{"compound": "Ge(001) surface with a 2×1 surface unit cell and H termination", "system": "reaction Si2H6(g) + H* → Si2H5* + H2(g) (exchange with a surface group; the molecule's Si atom gives one of its own H atoms to the leaving group, and takes the surface's) at a surface Sn atom next to Ge, periodic surface cell, 2.56 nm²", "method": "r2SCAN+rVV10", "transition-state interatomic distance of the Si–Sn bond made in the reaction [angstrom]": 3.88, "transition-state interatomic distance of the Si–H bond made in the reaction [angstrom]": 2.69, "R(H-H) in the transition-state geometry, new bond [angstrom]": 1.10, "R(Si-H) in the transition-state geometry, shorter of the two bonds broken [angstrom]": 1.55, "TS bond length of the longer of the two Si–H bonds that are cleaved [angstrom]": 1.64, "R(Sn-H) in the transition-state geometry, bond broken [angstrom]": 1.73}